rev-vdW-DF2//r²SCAN+rVV10 predicts that the (111) surface of cubic bixbyite In₂O₃, initially clean, after substitution of 2 F for each of 10.1 O atoms per nm² (surface unit cell of 1.78 nm²) (remark: a rebuilt layer, which a real surface needn't reach) has a shift of the vacuum level from the unmodified surface, relative to the potential deep in the slab of 1.28 eV.